{"formula": "As₂MnSr", "sg": "I4/mmm, tetragonal", "case": "pressurized to 1.5 GPa", "xc": "HISS", "magnetic moment [μ_B/atom]": 0.0}
{"formula": "CoNi₃Pt₄", "sg": "I4/mmm, tetragonal", "xc": "WC", "magnetic moment [μ_B/atom]": 0.7}